Computed values

crystal  system  theory  remark  initial-state contribution to the Cl 2p3/2 core-level shift relative to Cl bonded to W in gas-phase WCl6 [eV]
bare (-111) surface of monoclinic ZrO2  Cl atom (in Cl5W; bonded to W, and to Zr of the surface; one of 2 alike) of reacted WCl6 (split into Cl5W (on O and Zr) and Cl (on Zr)), surface coverage 0.75 nm⁻²  r²SCAN ΔSCF on r²SCAN+rVV10 geometries  not checked against measurements; other products may be lower  -0.31